First-principles data

monoclinic HfO<sub>2</sub> in P2<sub>1</sub>/c, N<sub>i</sub> defect, μ<sub>tot</sub>(q = +3) = 0 μB, μ<sub>tot</sub>(q = +2) = 1 μB; HISS (remark: such values missed their lab check); PL FWHM (0 K, electron capture, initial charge +3): 0.63 eV